Simulation summary

Pt₂SnS₂Se₄ (C2/m), neutral Pt_Se defect (next to 3 Pt), 27-atom host supercell; HSE06 hybrid DFT; computed widest gap near the Fermi level: 1.074 eV; computed gap between filled and empty levels: 1.074 eV
CuPt₅ (110) surface (C2/m), film thickness 5.3 Å; WC; density of states within about 0.2 eV of the Fermi level: 1.563 states/eV per atom
WIrRh (P21/m), (010) surface, 6.5 Å film; r2SCAN meta-GGA; surface energy: 2.8 J/m²
Cu₃Ni₂Y₂ (C2/m); SevenNet-l3i5 (machine-learned potential); lowest optical phonon at the zone centre (negative if imaginary): 57.18 cm⁻¹
Pd₃HfTe₇Se (P3m1); SOGGA; density of states within about 0.4 eV of the Fermi level: 0.451 states/eV per atom
CsCu3STe (Cm); r2SCAN meta-GGA; lattice constant a: 9.197 Å; lattice constant b: 5.309 Å; lattice constant c: 7.531 Å; density: 4.364 g/cm³; mean distance to the nearest neighbour: 2.445 Å; mean distance from Te to its 3 nearest neighbours: 2.463 Å
WNb₂HfC₃ (R3m), Mo_Nb defect (3-fold site), 1 of 14 replaced; r2SCAN+SOC; substitution energy: 0.5 eV
Sn₂Ga₃Co₅ (P2₁/m), neutral Co_Sn defect (11-fold site), 40-atom supercell, elemental reference states; MACE-MPA-0 (machine-learned potential); formation energy: 0.9 eV
Y4IrAg3 (P4/mmm), (110) surface, 7.4 Å film; vdW-DF-C09 (remark: doubtful: it includes the strain energy of another functional's geometry); surface energy: 1.4 J/m²
BiLi₂SbTe₄ (P2/m), neutral Fᵢ defect, 32-atom supercell, elemental reference states; r2SCAN+D3(BJ)-ATM (remark: doubtful: it includes the strain energy of another functional's geometry); formation energy: -2.5 eV
La₂AsSe (110) surface (P4/mmm), film thickness 12.1 Å; optB88-vdW; work function: 2.9 eV
AlBr₄ (P1̄), neutral Hᵢ defect, 30-atom host supercell; r2SCAN+D3(BJ); net spin moment of the cell: 1 μB
SnNiPdZr (110) surface (F4̄3m), film thickness 9.1 Å; HSE06 hybrid DFT; work function: 4.0 eV
Zr4CN3 (P-3m1); PET-OMat-S (machine-learned potential); volume: 12 Å³ per atom
Pt₅W (Cmmm); HSE06 hybrid DFT; density of states within about 0.4 eV of the Fermi level: 0.630 states/eV per atom
ordered Ba₂Sr₀.₅Ca₀.₅NBi (Cmmm); GAM; energy of mixing from Ba2SrNBi and Ba2CaNBi in the P4/mmm structure: -1.779 meV/atom